Simulation summary

Compound	Case	Theory	Result
otherwise H-saturated Si(001)(2×1)	reaction Si2H5* + H* → SiH2* + SiH4(g) (elimination from an adsorbed fragment; the group's SiH3 leaves with the other site's H, and its Si atom bonds to that site) at the two atoms of one dimer (Ge-Si2H5 and Ge-H), surface cell area 2.36 nm²	r²SCAN+rVV10	zero-point energy difference between transition state and initial state -0.07 eV; zero-point vibrational contribution to the energy of reaction to the separated products -0.04 eV
α-cristobalite SiO2(101) surface with a single-silanol density of 4.9 nm⁻²	reaction O-SiH2(NEt2)* + N2O → O-SiH(NEt2)(OH)* + N2 (oxidant's insertion; following O-H* + SiH2(NEt2)2 → O-SiH2(NEt2)* + HNEt2; the grafted Si is bonded to one O of the surface), surface cell area 1.63 nm²	r²SCAN+rVV10	zero-point correction to Ea from the adsorbed state -0.09 eV; zero-point energy correction to the transition-state energy relative to the separated reactants -0.07 eV; ZPE contribution to the adsorption energy of the precursor state before reaction 0.02 eV; ZPE(separated products) − ZPE(separated reactants) 0.01 eV
H-covered Si(001)-2×1, strained by −3.0% in its plane	reaction SiCl2(g) + H* → SiHCl2* (insertion in a surface bond) at a surface Si atom, 2.22 nm² cell	r²SCAN+rVV10	zero-point correction to Ea from the adsorbed state -0.02 eV; zero-point energy correction to the transition-state energy relative to the separated reactants -0.01 eV; ZPE contribution to the adsorption energy of the precursor state before reaction 0.02 eV; zero-point energy correction to the reaction energy from the separated reactants to the product 0.07 eV